Calculated properties

TiCoGa2 (Cmcm, orthorhombic) by DFT (r2SCAN) => Drude plasma energy ħΩ_p 3.32 eV, root-mean-square Fermi velocity 3.48 ×10⁵ m/s, figure of merit ρ0λ 17.2 ×10⁻¹⁶ Ω m², smallest intraband plasma frequency 2.85 eV, maximum Drude plasma frequency 3.92 eV, resistivity × MFP along the best axis 12.4 ×10⁻¹⁶ Ω m²
Ni6Zn5Ge (Immm, orthorhombic) by DFT (r2SCAN) => Drude plasma energy ħΩ_p 5.34 eV, root-mean-square Fermi velocity 5.89 ×10⁵ m/s, figure of merit ρ0λ 11.3 ×10⁻¹⁶ Ω m², smallest intraband plasma frequency 4.33 eV, maximum Drude plasma frequency 6.49 eV, resistivity × MFP along the best axis 7.96 ×10⁻¹⁶ Ω m²
Sr2Ag15Zn2 (R-3m, rhombohedral) by DFT (r2SCAN) => Drude plasma energy ħΩ_p 5.01 eV, root-mean-square Fermi velocity 7.49 ×10⁵ m/s, figure of merit ρ0λ 15.8 ×10⁻¹⁶ Ω m², smallest intraband plasma frequency 4.57 eV, maximum Drude plasma frequency 5.79 eV, resistivity × MFP along the best axis 12.7 ×10⁻¹⁶ Ω m²
La2Zn3Al5 (Ibam) by DFT (r2SCAN) => Drude plasma energy ħΩ_p 3.59 eV, root-mean-square Fermi velocity 6.06 ×10⁵ m/s, figure of merit ρ0λ 26.7 ×10⁻¹⁶ Ω m², smallest intraband plasma frequency 2.64 eV, maximum Drude plasma frequency 4.04 eV, resistivity × MFP along the best axis 22.5 ×10⁻¹⁶ Ω m²